Calculated properties

- monoclinic Cs$_2$Cd$_2$O$_3$ (space group P2$_1$/m): r2SCAN meta-GGA energy of formation -1.24 eV/atom
- Tl4Pb8Bi4HTe16 (space group I4mm), no spin: r2SCAN meta-GGA density 8.00 g/cm³, cohesive energy 2.70 eV/atom, states at Fermi level 0.178 per eV per atom